{"compound": "As3La2PPd4", "space_group": "P-4m2", "system": "neutral As_Pd (site 2 of 3), 40-atom simulation cell, with respect to the elemental phases", "method": "r²SCAN", "formation energy [eV]": 1.80}
{"compound": "Au3Cu13", "space_group": "Amm2", "system": "neutral B_i, 32-atom simulation cell, Au-rich chemical potentials", "method": "TM", "remark": "doubtful: it includes the strain energy of another functional's geometry", "formation energy [eV]": 1.51}